Computed values

Co₂Fe₉Mn₃Ni in Cm, #8 | HSE06 (remark: doubtful: it includes the strain energy of another functional's geometry) | energy of mixing from MnFe3Ni and MnFe3Co in the R3m structure: -69.90 meV/atom